Computed values

* Al₂O₃ on In₀.₅Ga₀.₅As(001) (cation-term.), O atom (bonded to 3 Al at 1.75 to 1.87 Å; 2.9 Å from the defect's centre; 2.8 Å into the amorphous Al2O3 from the interface) at an O vacancy (charge +2; 0.8 Å into the amorphous Al2O3 from the interface) in a stack: PBEsol ΔSCF on HSE06 geometries (remark: atoms' shifts narrowly missed their lab check; one small model of the interface; the alloy is an ordered stand-in; atoms move off their sites) core-level O 1s binding-energy shift (relative to the same atom without the defect) 0.90 eV, initial-state part of the O 1s shift (relative to the same atom without the defect) 0.81 eV, final-state (screening) part of the O 1s shift (relative to the same atom without the defect) 0.09 eV
* α-cristobalite SiO₂(101) surface with 4.9 single silanol groups per nm², adsorbed product of the step O-Hf(C5H5)(NMe2)2* + N2H4 → O-Hf(C5H5)(NMe2)(NHNH2)* + HNMe2 (earlier: HfCp(NMe2)3 binds at O-H and loses NMe2 as HNMe2), areal coverage of 0.61 per square nanometer: r²SCAN on r²SCAN+rVV10 geometries (remark: the product may have lower forms) shift of the vacuum level by the adsorbate (relative to the adsorbate-free surface) -1.02 eV
* interstitial Sb in amorphous La₂O₃, q = +5, EF = Eg/2 above the VBM, average of the lowest-energy sites of all cells: r²SCAN+rVV10 on r²SCAN geometries (remark: not checked against measurements; a learned potential made the glass; charge or spin leaves the guest in some cells; an electronic state is unsure; the glass settled further in some cells) solution energy (against bulk Sb) 1.32 eV, solution energy (against a free Sb atom) -1.47 eV
* ordered Hf₀.₅Zr₀.₅O₂ (Pc, #7), substitutional nitrogen impurity at the oxygen site paired with a substitutional titanium impurity at the hafnium site, polar orthorhombic phase, Hf and Zr in alternate (001) planes, charge 0, spin 1/2, on the O site with 2 Hf and 1 Zr at a mean 2.11 Å, about C1 symmetry, nucleus: Hf with 6 O at 2.03 to 2.27 Å and 1 N at 2.26 Å, 2.26 Å from the atom with the most spin: hybrid DFT (HSE06) (remark: this charge is never the stable one) net spin on the atom (in its Voronoi cell) -0.006 electrons, net d spin on the atom (in its PAW sphere) -0.008 electrons
* diamond (C), substitutional cadmium impurity, charge q = 0, electron spin 1, symmetry ≈ C_3v: DD-PBE0 on HSE06 geometries net spin on all the C atoms 1.78 electrons, net spin on all the Cd atoms 0.22 electrons
* HBr/F-covered AlN(0001), 3 F per 4 top Al, undissociated, 1.00 molecules/nm²: r²SCAN+rVV10 (remark: the slab has an unscreened polarization field; at best metastable, as a reacted form is lower in r2SCAN+rVV10; a bond of the surface opens) deformation energy of the surface 0.72 eV, deformation energy of the adsorbate 0.08 eV, interaction energy of the deformed adsorbate and surface -1.93 eV, nonlocal dispersion term of the adsorption energy -0.17 eV, zero-point energy change on adsorption 0.05 eV, highest harmonic wavenumber of the adsorbate 1791 cm-1
* one Ca atom on free-standing monolayer 1H-MoS2 with Nb in place of one Mo, where it lands: r²SCAN+rVV10 (remark: the spin state depends on the k-mesh) Hirshfeld moment of Ca 0.00 μB, net spin moment 1 μB
* the aqueous cleavage of the Si-O bond of Si(OH)2F-OSiH3 (a cluster model of SiO2) by water, 2 further explicit waters, in pure water, associative path: PBE0-D3(BJ)/SMD//B3LYP-D4 (remark: this method missed its lab check) Gibbs energy of the product complex relative to the separated reactants (25 °C) 18.5 kJ/mol
* tetragonal AlTiN₂ (I4₁/amd, #141), substitutional iron impurity at the titanium site, alloy with an ordered atomic arrangement: RPBE on r²SCAN geometries (remark: not checked against measurements) solution energy (against bulk Fe and bulk Ti) 3.24 eV
* V2AlC (P63/mmc), interstitial In: PBEsol on r²SCAN geometries (remark: not checked against measurements; it pushes an atom of Al off its site) solution energy (against bulk In) 4.31 eV
* rutile SnO₂, substitutional molybdenum impurity at the tin site, net magnetization 1 μB (q = +1), 2 μB (q = 0): DFT (r2SCAN) (remark: one charge would lose its carrier to a band; from an extrapolated curve; such values missed their lab check) relaxation energy (charge 0, from the geometry of charge +1) 0.64 eV, Huang Rhys factor (charge 0, from the geometry of charge +1) 9.6
* α-Al₂O₃ (R3̄c, #167), substitutional carbon impurity at the oxygen site paired with a substitutional yttrium impurity at the aluminum site, charge +1, spin 1/2, about C1 symmetry, nucleus: O with 4 Al at 1.84 to 1.99 Å, 2.49 Å from the atom with the most spin: hybrid DFT (HSE06) (remark: a lower, rearranged state exists) principal ¹⁷O hyperfine value (smallest in size) -12.4 MHz, principal ¹⁷O hyperfine value (middle in size) -12.5 MHz, principal ¹⁷O hyperfine value (largest in size) -43.2 MHz, core-polarization part of the isotropic ¹⁷O hyperfine coupling 8.07 MHz
* bare W(110) slab, one impact of a neutral 25 eV O atom, normal incidence, impact parameter 0.87 Å to a topmost W and 0.84 Å to a second W 2.1 Å below the top, T = 0 K: r²SCAN molecular dynamics (remark: not checked against measurements; one trajectory, not a mean) number of the slab's bonds left broken 0.00
* amorphous oxide of Ga and Zn in the atomic ratio 1:1, O atom (bonded to 1 Ga and 3 Zn at 1.84 to 2.28 Å), pristine structure from quench run 4: HSE06 on r²SCAN geometries (remark: such values missed their lab check; a learned potential made the glass) quadrupole coupling C_Q of ¹⁷O -3.44 MHz
* amorphous Ga-Zn oxide (Ga:Zn = 1:2), O atom (bonded to 1 Ga and 2 Zn; to 1 Ga and 3 Zn without the defect; 2.89 Å from the defect) at an O vacancy (charge 0; the missing O was bonded to 1 Ga and 3 Zn; nearest metals Zn at 1.4 Å, Zn at 1.8 Å, Zn at 1.8 Å, Ga at 3.2 Å and Zn at 3.2 Å): DFT (r2SCAN) (remark: not checked against measurements; a learned potential made the glass; includes a lasting rearrangement of the glass; with the core hole its sign may differ) initial-state O 1s binding-energy shift (relative to its element's mean in the defect-free film) -0.52 eV, initial-state O 1s binding-energy shift (relative to the same atom without the defect) 0.14 eV
* an O vacancy with added Cl near the interface of amorphous SiO2 on β-Ga2O3(-201), 1.0 Å into the β-Ga2O3 from interface 1: DFT (r2SCAN) (remark: one site in one model; not checked against measurements) passivation reaction energy (negative if exothermic) exchanging atoms with Cl2 molecules (Fermi level at mid-gap of β-Ga2O3) -1.52 eV, passivation reaction energy (negative if exothermic) from HCl, releasing 1/2 H2 (Fermi level at mid-gap of β-Ga2O3) -0.55 eV
* reaction Rh(C2H4)2(acac)* → Rh(C2H4)(acac)* + C2H4* on Rh(211) precovered with 7.3 CO per nm², 1.78 nm² cell, acac: acetylacetonate: r²SCAN+rVV10//rev-vdW-DF2 (remark: the same calculation in rev-vdW-DF2 missed its lab check on clean surfaces' barriers; the barrier may be far too high, as the path may not begin at the reactant's lowest pose; a lower path may have been missed; DFT didn't follow the whole path; the slab's lower magnetic state isn't used) activation barrier from the adsorbed reactant 1.06 eV, energy of the transition state relative to the gas-phase reactant -1.05 eV
* cubic VC (Fm3̄m, #225), F bound to the V vacancy, F at V vacancy, 5 V and 10 C neighbours, host C displaced off lattice sites, vacancy formation included, F₂ gas and elemental V references: r²SCAN+rVV10 on rescaled r²SCAN geometries (remark: not checked against measurements; run without spin, though r2SCAN would give the crystal moments) solution energy (without zero-point energy) 1.01 eV, solution energy (with zero-point energy from r2SCAN) 1.03 eV
* O vacancy with added F near the amorphous La₂O₃/amorphous SiO₂ interface, z = 3.1 Å into amorphous La₂O₃, with z = 0 at interface 1: hybrid DFT (HSE06) (remark: one site in one model) net spin moment (charge state 0) 1 μB, length of the F atom's shortest bond, to La (charge state 0) 2.343 Å, intrinsic atomic orbital (IAO) charge of the F atom (charge state 0) -0.49 e, largest Hirshfeld spin of one atom, on La (charge state 0) 0.20 μB
* hydroxylated monoclinic HfO2(001), with 7.6 bridging OH per nm², after adding 7.6 HF per nm², one impact of a neutral 50 eV Ar atom, incident along the normal, aimed at a point 0.1 Å from the highest Hf atom, on a line that passes 0.70 Å from F at the top and 1.99 Å from H at the top, slab at 0 K, at the moment of the greatest force on the projectile: r²SCAN molecular dynamics (remark: the total energy wasn't well conserved; one trajectory, not a mean) kinetic energy of the projectile 29.03 eV
* SiH₃N(CH₃)₂ adsorbed on the Br-precovered (6.4 nm⁻²), Si-terminated (112) surface of tetragonal WSi₂, in-plane cell area 1.24 nm²: rev-vdW-DF2 (remark: the surface itself rearranges; the layer has a lower arrangement that the search missed) net Bader charge on the adsorbate 0.06 e, work function change on adsorption -0.24 eV, highest harmonic wavenumber of the adsorbate 3016 cm-1
* inverse spinel SnZn₂O₄ (P4₁22, #91), interstitial cobalt, atoms exchanged with reservoirs of the pure elements: r²SCAN with HSE06 band edges (remark: a lower state may be missing; the guest may have taken a host atom's site; not checked against measurements) formation energy with Fermi level in mid gap -0.31 eV, most stable charge with Fermi level in mid gap 3 e
* SiF4 adsorbed on hydroxylated wurtzite ZnO(0001), with 5.6 bridging OH per nm², coverage 0.92 per nm², intact: RPBE-D3//r²SCAN+rVV10 (remark: not checked against measurements; the slab has an unscreened polarization field; a bond of the surface opens) adsorption energy (negative if bound) -1.38 eV
* Si3H8 adsorbed on Si-terminated tetragonal MoSi2(112) precovered with 3.6 (Cp) per nm², in-plane cell area 1.65 nm²: r²SCAN+rVV10//rev-vdW-DF2 (remark: the same calculation in rev-vdW-DF2 missed its lab check on clean surfaces; the search may have missed a lower arrangement of the layer; the clean surface's cell may differ in width) change in adsorption energy from the clean surface (positive if weaker) 0.10 eV
* reaction HfH(cyclo[CCHCHCHCH])* → Hf(cyclo[CCHCHCHCH])* + H* on Hf/N-terminated HfN(100): harmonic transition-state theory on optB88-vdW//rev-vdW-DF2 (remark: the same calculation in rev-vdW-DF2 missed its lab check on barriers) log10 of the forward rate constant in s⁻¹ (200 °C) -0.2, log10 of the forward rate constant in s⁻¹ (300 °C) 2.2, log10 of the forward rate constant in s⁻¹ (400 °C) 3.9, log10 of the backward rate constant in s⁻¹ (300 °C, per site at unit coverages) 9.7
* clean MgO(100) slab, Si atom (bonded to 2 N and 2 C) of intact adsorbed SiMe2(NMe2)2, areal coverage of 0.71 per square nanometer: HSE06 ΔSCF on r²SCAN+rVV10 geometries (remark: not checked against measurements) core-level Si 2p3/2 binding-energy shift (relative to Si bonded to 2 N and 2 C in gaseous SiMe2(NMe2)2) 0.30 eV
* one Ti adatom on strained Ru(0001) (εxx = εyy = +1.5%): transition-state theory on PBEsol with r²SCAN+rVV10's prefactor (remark: not checked against measurements) rate per path of hopping in the easiest direction (25 °C) 1.6e+06 s⁻¹, rate per path of hopping in the easiest direction (100 °C) 3.1e+07 s⁻¹, rate per path of hopping in the easiest direction (250 °C) 9.2e+08 s⁻¹, rate per path of hopping in the easiest direction (400 °C) 6e+09 s⁻¹
* cubic InP (F4̄3m, #216), recoil event initiated on the phosphorus sublattice, 10.9 eV PKA bonded to 4 In, 144-atom supercell, 0 K, recoil along [0.75 0.4 1], 54° from the direction to a bonded neighbor, impact parameter 1.4 Å relative to the P atom 3.9 Å ahead, single trajectory: r²SCAN molecular dynamics (remark: may be off, as a trajectory didn't conserve energy well) kinetic energy of the struck atom (at 39.92 fs) 3.54 eV, kinetic energy of the struck atom (at 59.66 fs) 1.78 eV, kinetic energy of the struck atom (at 86.82 fs) 0.86 eV, kinetic energy of the struck atom (at 133.29 fs) 0.77 eV, kinetic energy of the struck atom (at 195.83 fs) 0.69 eV, kinetic energy of the struck atom (at 289.74 fs) 0.44 eV
* [La(C₂O₄)₂(H₂O)₄]⁻ in aqueous solution, dodecahedral, singlet, ligand bound by 4 carboxyl O; ligand, in any protonation state: oxalate: B3LYP-D4/C-PCM with no outer waters shortest bond length from La to the ligand's carboxyl O 2.513 Å, longest bond length from La to the ligand's carboxyl O 2.539 Å, shortest bond length from La to water 2.653 Å, longest bond length from La to water 2.688 Å
* gaseous TeH(vinyl), name: hydrido(vinyl)tellurium: binary-encounter-Bethe (BEB) theory on G0W0 levels//ωB97X-D3(BJ) (remark: not checked against measurements) electron-impact ionization rate coefficient (Maxwellian electrons, kT = 2 eV) 7.7e-16 m³/s, electron-impact ionization rate coefficient (Maxwellian electrons, kT = 3 eV) 4.6e-15 m³/s, electron-impact ionization rate coefficient (Maxwellian electrons, kT = 5 eV) 2.3e-14 m³/s, electron-impact ionization rate coefficient (Maxwellian electrons, kT = 10 eV) 9.8e-14 m³/s
* amorphous oxide of In and Ga in the atomic ratio 1:2, Ga atom (bonded to 5 O at 1.86 to 2.12 Å), pristine structure from quench run 4: HSE06 on r²SCAN geometries (remark: such values missed their lab check; a learned potential made the glass) quadrupole coupling C_Q of ⁷¹Ga -25.0 MHz
* Zr(OH)₂Cl₂ + H₂O → Zr(OH)₃Cl + HCl (gas-phase protonolysis): PBE0-D3(BJ)//ωB97X-D3(BJ) (remark: the same calculation in ωB97M-V missed its lab check on transition metals' reaction enthalpies) reaction enthalpy at 298 K 34.8 kJ/mol